Simulation summary

When a (001) slab of orthorhombic W2Mo intermetallic [Cmcm] (4.5 Å thick) is calculated with PBEsol, the vacuum work function is 4.58 eV.
When a neutral Sc vacancy in Sc6ReO12 [R-3] (38-atom cell) is calculated with r2SCAN (remark: doubtful: the cell isn't fully relaxed), the total spin magnetic moment of the cell is 1 μB and the largest local magnetic moment (spin contribution) is 0.468 μB.
When PbSn2SSe2 [Fmmm] is calculated with MACE-MPA-0 (machine-learned potential), the incompressibility is 48 GPa.
We ran MS-B86bl on Ni2Cu3Al3 [P-62m] (remark: doubtful: the k-mesh, or the interpolation on it, may be too coarse) and found that its average DOS within approximately ±0.2 eV of the Fermi level is 0.284 states/eV per atom.
When Pt8CuAg [P4/m] is calculated with PBEsol, the polycrystalline P-wave velocity is 4.212 km s⁻¹, the vt (polycrystal) is 1.855 km s⁻¹ and the θD^el is 253.7 K.
When monoclinic TaNb6Mo2 intermetallic [C2/m] is calculated with WC, the average DOS within approximately ±0.2 eV of the Fermi level is 1.075 states/eV per atom.
When the (001) surface of PdAu4Ag4 [I4/mmm] (8.0 Å film) is calculated with r2SCAN, the vacuum work function is 4.61 eV.
When the (10-10) surface of IrCo2NiGa4 [R-3m] (5.9 Å film) is calculated with r2SCAN, the ⟨dNN⟩ is 2.441 Å, the distance between the top and bottom atomic planes of the slab is 4.972 Å and the shortest interatomic distance is 2.305 Å.
When tetragonal CsKSr2Bi2 intermetallic [P4mm] is calculated with HSE06, the calculated VBM–CBM gap is 1.09 eV.
When a scheelite erbium vanadate(001) slab (8.3 Å thick) is calculated with HSE06 (remark: doubtful), the calculated VBM–CBM gap is 4.23 eV.
We ran HSE06 on an orthorhombic magnesium zinc telluride MgZn2Te3(110) slab [C2221] (17.7 Å thick) and found that its surface energy per unit area is 0.42 J/m^2.
We ran PBEsol on a Cu atom occupying a Ge lattice site (CuGe) in chalcopyrite cadmium germanium diarsenide (1 in every 8 substituted) and found that its ΔE_sub is 1.36 eV.
We ran r2SCAN on an Al atom occupying a Ni lattice site (AlNi) in tetragonal NbNi2Zn3 intermetallic [P4/mmm] (1 in every 8 substituted) and found that its average DOS within approximately ±0.4 eV of the Fermi level is 0.530 states/eV per atom.
We ran SOGGA on RhAg7 [Fm-3m] and found that its Poisson's ratio from the Hill-averaged bulk and shear moduli is 0.372.
When a neutral native Pd interstitial (Pd_i) in monoclinic hafnium zirconium palladium silicide Hf2ZrPd4Si4 [C2/m] (pure-element reservoirs, 33-atom supercell) is calculated with vdW-DF-cx (remark: doubtful: it includes the strain energy of another functional's geometry), the energy of formation is 2.31 eV.
We ran HSE06 on a (001) slab of orthorhombic PtAu5Cu6 intermetallic [Immm] (17.7 Å thick) (remark: doubtful: it includes the strain energy of another functional's geometry) and found that its surface energy per unit area is 1.22 J/m^2.